Computed values

hybrid DFT (HSE06) predicts that the (001) surface of CaSn2Te3 (Immm) (13.4 Å film) has a mean distance to the nearest neighbour of 3.040 Å, a distance between the film's outermost nuclei of 11.39 Å and a shortest distance between two atoms of 3.028 Å.

DFT (r2SCAN) gives Ti2Pt2InSb (I-42d) a median energy of the optical transitions of 2.632 eV.

DFT (r2SCAN) gives the (11-20) surface of Al2NP (R3m) (6.9 Å film) a mean distance to the nearest neighbour of 1.963 Å, a distance between the film's outermost nuclei of 6.266 Å and a shortest distance between two atoms of 1.811 Å.

r2SCAN+rVV10 predicts that Se incorporated on the Te sublattice (next to 1 Pt and 2 Sn) in SnPtS2Te2 (Pm) (25% Se) has a calculated widest gap near the Fermi level of 0.534 eV and a calculated gap between filled and empty levels of 0.534 eV.

r2SCAN+SOC gives InGa3N2Sb2 (Cm) (remark: doubtful: it includes the strain energy of another functional's geometry) a formation energy of -0.01 eV per atom.

hybrid DFT (HSE06) gives Al5N3O3 (Pmm2) a calculated widest gap near the Fermi level of 5.050 eV and a calculated gap between filled and empty levels of 5.050 eV.

DFT (LDA) predicts that the (110) surface of GaGe2Sb (I-42d) (8.4 Å film) has a work function of 4.49 eV.

r2SCAN+SOC predicts that TiWP2 (P-3m1) (remark: doubtful: it includes the strain energy of another functional's geometry) has a formation energy of -0.80 eV per atom.

DFT (PBEsol) gives NbNiAl2 (I-4m2) a volume of 14.4 Å³ per atom.

DFT (PBEsol) gives Ti incorporated on the Hf sublattice (site 1 of 3) in Hf5C4N (C2/m) (1 in 15) a density of states within about 0.4 eV of the Fermi level of 0.172 states/eV per atom.

hybrid DFT (HSE06) predicts that MgBeHg4S6 (Cm) has a volume of 23.0 Å³ per atom.

HISS gives the (100) surface of SrMg2InSn (I4mm) (7.0 Å film) (remark: doubtful: it includes the strain energy of another functional's geometry) a surface energy of 0.84 J/m².

vdW-DF-C09 gives the (010) surface of PtNi2Cu3 (Cm) (6.5 Å film) a work function of 4.47 eV.

MACE-MPA-0 (machine-learned potential) predicts that Ga incorporated on the Co sublattice in Mg2FeCo3 (R-3m) (1 in 12) has a substitution energy of -0.71 eV.

HSEsol+SOC gives Nb3CN2 (P2_1) a density of states within about 0.4 eV of the Fermi level of 0.277 states/eV per atom.

DFT (r2SCAN) predicts that the (110) surface of Y2IrNi (Fm-3m) (4.8 Å film) has a work function of 2.95 eV.

HISS+SOC predicts that a thin (110)-oriented layer of LaYInGa (about 8 Å thick, with Sn for the outermost In) has a density of states within about 0.2 eV of the Fermi level of 0.490 states/eV per atom.

DFT (r2SCAN) predicts that the (010) surface of Ca2MgS3 (Immm) (13.8 Å film) has a calculated smallest direct gap of 3.189 eV.

DFT (r2SCAN) predicts that Ti2Cr2C3 (C2/m) (remark: doubtful: the cells may be in different spin or electronic states, so their differences needn't come from the stated change) has a shortest distance between two atoms of 1.926 Å.

DFT (r2SCAN) gives AlBP2 (Pmn2_1) a lattice constant a of 3.475 Å, a lattice constant b of 6.324 Å and a lattice constant c of 5.739 Å.

DFT (r2SCAN) predicts that UMoB4 (Cmmm) (remark: doubtful) has a spin polarisation near the Fermi level of 24.69 % and a largest spin moment on one atom of 1.709 μB.

vdW-DF2 predicts that neutral interstitial Sr in Sr2AuGa4Ge3 (P-4m2) (40-atom cell) has a density of states within about 0.4 eV of the Fermi level of 0.331 states/eV per atom.

HISS gives Nb2FeGa3 (P6_3/mmc) a density of states within about 0.4 eV of the Fermi level of 0.273 states/eV per atom, a spin polarisation near the Fermi level of -23.35 % and a largest spin moment on one atom of 2.731 μB.

DFT (r2SCAN) gives Ti2MoAl8Ni (P3m1) a density of states within about 0.4 eV of the Fermi level of 0.557 states/eV per atom.

hybrid DFT (HSE06) predicts that the (10-10) surface of Rb3HCl2 (P-3m1) (11.7 Å film) has a calculated band gap of 3.31 eV.

r2SCAN+rVV10 gives the neutral C interstitial in CoCu2Al3 (P3m1) (54-atom cell) a density of states within about 0.4 eV of the Fermi level of 0.392 states/eV per atom, a spin polarisation near the Fermi level of -17.69 %, a net spin moment of the cell of 7.451 μB and a largest spin moment on one atom of 1.093 μB.

SCAN+rVV10 gives a neutral vacancy on the Ga sublattice in In3Ga2AlAs6 (Pmm2) (24-atom cell, from the pure elements) (remark: doubtful: it includes the strain energy of another functional's geometry) a formation energy of 3.50 eV.

PBEsol+DMFT predicts that a neutral Ga-on-Sc antisite in ScV2Ga4 (I4/mmm) (28-atom cell) has a largest lasting moment of a d shell in the paramagnet of 0.395 μB and a largest instantaneous moment of a d shell of 1.947 μB.

OFR2 gives the (100) surface of ZnAlNO (Pca2_1) (8.2 Å film) an electron affinity of 3.62 eV.

MS2 predicts that a sheet of SnPtSe4 (C2/m) (1 layer) has an ionization energy of 5.70 eV.

r2SCAN+SOC predicts that BaCa2Sn (Cmcm) has a formation energy of -0.55 eV per atom.

MGGAC gives a thin (001)-oriented layer of WPd4 (about 8 Å thick, with Pt for the outermost Pd) a density of states within about 0.2 eV of the Fermi level of 0.825 states/eV per atom.